When Hf2PdTe6 in R-3, #148 is calculated with BEEF-vdW, the N(E) within ~0.4 eV of EF is 0.530 states/eV per atom.

When Ir in Cmcm, #63 is calculated with HSE06, the N(E) within ~0.4 eV of EF is 0.954 states/eV per atom and the ω_max(Γ) of the simulation cell is 187.9 1/cm.

When Mn4Co4BiSb3 in P-43m, #215 (in the unit cell of Mn4Rh4BiSb3) is calculated with TM (remark: doubtful), the N(E) within ~0.4 eV of EF is 0.744 states/eV per atom, the spin polarization ratio near the Fermi energy is 48.86 % and the largest local magnetic moment (spin contribution) is 3.715 μ_B.

We ran optB88-vdW on SrRh2Sb2 in P3221 and found that its N(E) within ~0.4 eV of EF is 0.427 states/eV per atom.

When HfZr3H8 in I4/mmm is calculated with LDA, the N(E) within ~0.4 eV of EF is 0.210 states/eV per atom and the energy of mixing ΔE_mix (reference states: ZrH2 and HfH2, both in space group I4/mmm) is -1.609 meV atom⁻¹.

When Nb2Ru in Fmmm, #69 is calculated with HSE06, the N(E) within ~0.4 eV of EF is 0.625 states/eV per atom.

We ran PBEsol on LiMgLaPd2 in F222, #22 and found that its N(E) within ~0.4 eV of EF is 0.453 states/eV per atom, its ω_max(Γ) of the simulation cell is 392.8 1/cm and its energy of mixing ΔE_mix (reference states: Mg2LaPd2 and Li2LaPd2, both in space group I4/mmm) is -19.37 meV atom⁻¹.

We ran r²SCAN on AgPtCuAl in Pmmm, #47 and found that its N(E) within ~0.4 eV of EF is 0.336 states/eV per atom and its ω_max(Γ) of the simulation cell is 263.4 1/cm.

We ran HSE06 on La2W4SiGe3C2 in I4mm (+0.8% uniaxial strain along [110]) and found that its N(E) within ~0.4 eV of EF is 0.297 states/eV per atom, its strain energy Es is 1.338 meV atom⁻¹ and its uniaxial stress (tension positive) is 3.147 GPa.

When TiPt3S6Te2 in P3m1, #156 is calculated with rVV10, the N(E) within ~0.4 eV of EF is 0.716 states/eV per atom, the spin polarization ratio near the Fermi energy is 6.23 % and the largest local magnetic moment (spin contribution) is 0.246 μ_B.

We ran mBEEF on InGaAs2 in R-3m and found that its N(E) within ~0.4 eV of EF is 0.046 states/eV per atom.

When AuPdSn in Pmn2_1, #31 (in the unit cell of AuInSn) is calculated with HSE06, the N(E) within ~0.4 eV of EF is 0.449 states/eV per atom.